Within PBEsol+SOC, a Gd substitutional on Cd in wurtzite-stannite CdCu2SiS4 (sublattice concentration 1/4) (remark: doubtful) is found to have a cell spin magnetic moment of 7.104 μB, a largest atomic spin magnetic moment of 6.585 μB and a maximum absolute local orbital moment of 0.578 μB.
A Ru substitutional on Te in α-TeO2 in P4_12_12, no. 92 (sublattice concentration 1/8) was studied in LDA, where its cell spin magnetic moment equals 1.999 μB and its largest atomic spin magnetic moment equals 1.295 μB.